First-principles data

wurtzite ZnO doped with 25% Be on the cation sites, fully relaxed, one Zn36Be12O48 SQS, lowest unconstrained polarization switching pathway found for 48 f.u. by LDA (remark: not checked against measurements) -> polarization reversal barrier 54.2 meV per formula unit
(Zn, Si)-codoped w-AlN with Zn on 8.33% and Si on 8.33% of cation sites, (0001)-oriented film at +1% biaxial strain, single Al40Zn4Si4N48 special quasirandom structure, lowest unconstrained polarization-switching path found for 48 formula units by HSE06 on r2SCAN+rVV10 geometries (remark: not checked against measurements) -> polarization reversal barrier 82.4 meV per formula unit
polar Pca2₁ phase of HfO2 with 9.38 cat.% Ti, mechanically free, single SQS configuration Hf29Ti3O64, uniform polarization flip, spacer layers turn polar and polar layers turn into spacers by r2SCAN+rVV10 (remark: not checked against measurements) -> polarization reversal barrier 58.6 meV per formula unit, energy of the switched state referenced to the as-built state, dopants staying on the same sites 0.1 meV per formula unit, half the switched polarization along c 52.5 μC/cm2
polar orthorhombic (Pca21) Hf0.5Zr0.5O2 with Ca on 3.12% of the cation sites and compensating vacancies on 1.56% of the O sites, (001) film at +2% biaxial strain, one quasi-random Zr16Hf15CaO63 cell, uniform polarization reversal with oxygen crossing the cation planes, through Pbcm by PBEsol (remark: not checked against measurements) -> polarization reversal barrier 154.5 meV per formula unit, energy of the switched state referenced to the as-built state, dopants staying on the same sites 0.6 meV per formula unit, half the switched polarization along c 68.1 μC/cm2
wurtzite GaN doped with 16.7% Gd on the cation sites, (0001) film, +1% biaxial strain, Ga40Gd8N48 SQS cell, homogeneous polarization switching via the h-BN-like structure by r2SCAN+rVV10 (remark: not checked against measurements) -> polarization reversal barrier 417.0 meV per formula unit, energy of the switched state referenced to the as-built state, dopants staying on the same sites 3.4 meV per formula unit
Pca2₁ Hf0.5Zr0.5O2 with 3.12% Mg on cation sites, compensated by vacancies on 1.56% of O sites, fully relaxed, one Zr16Hf15MgO63 SQS, lowest unconstrained polarization switching pathway found for 32 f.u. by LDA (remark: not checked against measurements; its saddle is one of uniform reversal) -> polarization reversal barrier 37.7 meV per formula unit
polar Pca2₁ phase of HfO2 with 6.25 cat.% Ce, stress-free, single Hf30Ce2O64 special quasirandom structure, collective polarization reversal through the Pbcm intermediate with oxygen crossing the cation planes by HSE06 on r2SCAN+rVV10 geometries (remark: not checked against measurements) -> polarization reversal barrier 194.2 meV per formula unit
wurtzite GaN doped with 25% Y on the cation sites, cell relaxed to zero stress, single Ga36Y12N48 SQS, all units switched together via the layered hexagonal phase by HSE06 on r2SCAN+rVV10 geometries (remark: not checked against measurements) -> polarization reversal barrier 313.3 meV per formula unit
wurtzite AlN with Gd on 16.7% of the cation sites, (0001) film at 0% biaxial strain, one quasi-random Al40Gd8N48 cell, uniform polarization reversal through the layered hexagonal structure by HSE06 on r2SCAN+rVV10 geometries (remark: not checked against measurements) -> polarization reversal barrier 424.9 meV per formula unit
(Zn, Ta)-codoped w-GaN with Zn on 33.3% and Ta on 16.7% of cation sites, fully relaxed, one Ga24Zn16Ta8N48 SQS, lowest unconstrained polarization switching pathway found for 48 f.u. by HSE06 on r2SCAN+rVV10 geometries (remark: not checked against measurements) -> polarization reversal barrier 45.0 meV per formula unit
polar orthorhombic (Pca21) ZrO2 with Al on 6.25% of the cation sites and compensating vacancies on 1.56% of the O sites, (001) film at 0% biaxial strain, one quasi-random Zr30Al2O63 cell, uniform polarization reversal with the polar and spacer layers swapping roles by PBEsol (remark: not checked against measurements) -> polarization reversal barrier 24.1 meV per formula unit, energy of the switched state referenced to the as-built state, dopants staying on the same sites 20.1 meV per formula unit, half the switched polarization along c 41.2 μC/cm2
wurtzite AlN doped with 25% Sc on the cation sites, (0001) film, -2% biaxial strain, Al36Sc12N48 SQS cell, homogeneous polarization switching via the h-BN-like structure by LDA (remark: not checked against measurements) -> polarization reversal barrier 394.9 meV per formula unit, energy of the switched state referenced to the as-built state, dopants staying on the same sites 3.6 meV per formula unit
polar Pca2₁ phase of HfO2 with 6.25 cat.% Si, fully relaxed, one Hf30Si2O64 SQS, lowest unconstrained polarization switching pathway found for 32 f.u. by r2SCAN (remark: not checked against measurements; the path passes a structure below both polar states) -> polarization reversal barrier 14.2 meV per formula unit
orthorhombic Pca2₁ HfO2, stress-free, uniform polarization reversal with oxygen crossing the cation planes, through Pbcm by LDA (remark: not checked against measurements) -> polarization reversal barrier 166.2 meV per formula unit, half the switched polarization along c 67.4 μC/cm2
Pca2₁ HfO2 with 12.5% Fe on cation sites, compensated by vacancies on 3.12% of O sites, stress-free, single Hf28Fe4O62 special quasirandom structure, collective polarization reversal through the Pbcm intermediate with oxygen crossing the cation planes by LDA (remark: not checked against measurements; includes an atom's hop to another site) -> polarization reversal barrier 130.7 meV per formula unit, energy of the switched state referenced to the as-built state, dopants staying on the same sites 19.6 meV per formula unit
polar Pca2₁ phase of ZrO2 with 12.5 cat.% Sn, fully relaxed, one Zr28Sn4O64 SQS, lowest unconstrained polarization switching pathway found for 32 f.u. by PBEsol (remark: not checked against measurements; the saddle is unconfirmed) -> polarization reversal barrier 27.6 meV per formula unit
Pca2₁ HfO2 with 3.12% Mg on cation sites, compensated by vacancies on 1.56% of O sites, uniform switching with polar-spacer interchange, (111) film, ε_biax = -2%, one quasirandom Hf31MgO63 cell by HSE06 on r2SCAN+rVV10 geometries (remark: not checked against measurements) -> polarization reversal barrier 50.9 meV per formula unit
Zr-doped Pca21 HfO2, 25% of cation sites, with (100)-layered dopants occupying adjacent cation planes in sequence, stress-free Hf24Zr8O64 supercell, uniform polarization switching with interchange of the polar and nonpolar layers by r2SCAN+rVV10 (remark: not checked against measurements; another path to the same state is lower) -> polarization reversal barrier 95.6 meV per formula unit
wurtzite AlN doped with 41.7% In on the cation sites, fully relaxed, one Al28In20N48 SQS, lowest unconstrained polarization switching pathway found for 48 f.u. by r2SCAN (remark: not checked against measurements) -> polarization reversal barrier 89.1 meV per formula unit
wurtzite AlN with Ca on 8.33% of the cation sites and Si on 8.33% of the cation sites, (0001) film at +3% biaxial strain, one quasi-random Al40Ca4Si4N48 cell, lowest unconstrained path found for polarization reversal in 48 formula units by r2SCAN (remark: not checked against measurements) -> polarization reversal barrier 66.9 meV per formula unit
polar orthorhombic (Pca21) HfO2 with uncompensated vacancies on 6.25% of the O sites, stress-free, Hf32O60 cell, uniform polarization reversal with the polar and spacer layers swapping roles by HSE06 on r2SCAN+rVV10 geometries (remark: not checked against measurements) -> polarization reversal barrier 68.2 meV per formula unit
Pca2₁ Hf0.5Zr0.5O2 with 6.25% La on cation sites, compensated by vacancies on 1.56% of O sites, fully relaxed, one Hf15Zr15La2O63 SQS, lowest unconstrained polarization switching pathway found for 32 f.u. by PBEsol (remark: not checked against measurements) -> polarization reversal barrier 41.4 meV per formula unit
(Ca, Si)-codoped w-AlN with Ca on 25% and Si on 25% of cation sites, fully relaxed, one Al24Ca12Si12N48 SQS, lowest unconstrained polarization switching pathway found for 48 f.u. by HSE06 on r2SCAN+rVV10 geometries (remark: not checked against measurements; the path passes a structure below both polar states) -> polarization reversal barrier 23.9 meV per formula unit
Pca2₁ Hf0.5Zr0.5O2 with 6.25% Fe on cation sites, compensated by vacancies on 1.56% of O sites, zero stress, single Hf15Zr15Fe2O63 SQS, homogeneous polarization switching via the tetragonal phase by r2SCAN+rVV10 (remark: not checked against measurements; the tetragonal structure is distorted) -> polarization reversal barrier 45.5 meV per formula unit, energy of the switched state referenced to the as-built state, dopants staying on the same sites 7.2 meV per formula unit, half the switched polarization along c 49.5 μC/cm2